{"formula": "LaInZnTe3", "sg": "P2_1/m", "xc": "HSE06", "me* [m_0]": 0.24}
{"formula": "Ga6NP4As", "sg": "R3", "xc": "r²SCAN+D3(BJ)-ATM", "me* [m_0]": 0.12}